DFT results

| compound | system | theory | remark | IR intensity per cell with the field normal to the surface [km/mol] |
|---|---|---|---|---|
| H-covered Ge(001)-2×1 | band of the antisymmetric Ge-H stretch of GeH2 bonded to two Ge (2 modes per cell) at the reacting site before the step H* + H* → H2(g) (with both atoms from the first of two neighbouring top atoms that aren't dimerised (GeH-H and GeH-H); each site atom also has an outer H), 2.6 nm² cell | rev-vdW-DF2 | not checked against measurements | 13 |